Simulation summary

Compound & Space group & System & Functional & Remark & O 1s binding energy minus that of oxygen substituting for phosphorus in charge state +1 [eV] \\
\hline
zinc-blende InP & F-43m & Be on In's site next to O on P's site, charge +2, atom: O with 1 Be at 1.50 Å and 1 P at 1.61 Å, part of the defect & HSE06 ΔSCF on r2SCAN geometries & such values missed their lab check; one k-point can split like atoms by about 0.3 eV & 0.70 \\